Simulation summary

Within SevenNet-0 (machine-learned potential), Sc4InN5 (Immm) (remark: without LO-TO splitting) is found to have a top optical phonon of 591 cm-1.

TiCo (P4/nmm) was studied in LDA, where its net moment equals 0.35 μB/atom.